| Crystal | Space group | Functional | Conduction-band effective mass [m0] |
|---|---|---|---|
| triclinic ordered Ti0.5Hf0.5SnO4 | No. 2 | LDA+U | 0.66 |